Simulation summary

| Formula | Space group | Method | Remark | Cell volume per atom [Å^3/atom] |
|---|---|---|---|---|
| trigonal Mo₂MnMgN₄ | P-3m1, trigonal | SevenNet-l3i5 (machine-learned potential) | - | 9.8 |
| InGaTe5 | I-4 | DFT (LDA) | - | 31.0 |
| PdCoOSe | R3m | MACE-MPA-0 (machine-learned potential) | doubtful: it relaxed to a cell whose proportions differ from the given one's by over 8% | 15.3 |
| Ge2Sb4Se3Te5 | Cm | r2SCAN+rVV10 | - | 29.1 |
| orthorhombic MoWTa | Fmm2, orthorhombic | DFT (PBEsol) | - | 16.1 |
| tetragonal GaAl₂PSb₂ | I-4m2, tetragonal | DFT (r2SCAN) | - | 26.0 |
| MgHgO2 | C2 | MACE-MPA-0 (machine-learned potential) | - | 15.0 |
| triclinic Ga₂In₃Al₃P₆As₂ | P1, triclinic | PET-OMat-S (machine-learned potential) | - | 23.5 |